RbGaSi2Te6 in P1 was studied in r²SCAN+rVV10, where its magnetic moment equals 0.00 μB per atom. ThReZn intermetallic in Imma was studied in r²SCAN+rVV10, where its magnetic moment equals 0.00 μB per atom. Li2Au intermetallic in Fm-3m was studied in r²SCAN, for the best-conducting or the mean polarisation, where its energy of the lowest plasmon for the best-conducting or the mean polarisation equals 2.90 eV. GeOsS in P2/m was studied in DFT (r2SCAN), where its formation energy equals -0.07 eV per atom. NaDyTi2O6 in P21/m was studied in DFT (r2SCAN), where its static dielectric constant equals 126.7. Ac2PdSb2Te2 in P4mm was studied in r²SCAN+rVV10, from the optical spectrum, where its plasma energy of the free electrons equals 2.00 eV. Within r²SCAN+rVV10, L12 LuAl3 is found to have a formation energy of -0.46 eV per atom. MgTi2CN2 in P6_3/mmc was studied in DFT (r2SCAN), where its shear modulus equals 135.9 GPa and its Young's modulus equals 340 GPa. ZrOS (zirconium oxysulfide) in R-3m was studied in DFT (r2SCAN), where its density equals 4.43 g/cm³ and its energy above competing phases equals 69 meV/atom. Experiment gives ZrOS (cubic, P213) a density of 4.87 g/cm³. Within hybrid DFT (HSE06), BiSbTeS2 in R3m is found to have a calculated band gap of 1.13 eV. Within vdW-DF3-opt2, cesium silver bromide (Cs2AgBr4) in I4/mmm is found to have a volume of 36.1 Å³ per atom. Within r²SCAN+rVV10, LiBa2Bi3 intermetallic in P2_1/m is found to have a magnetic moment of 0.00 μB per atom.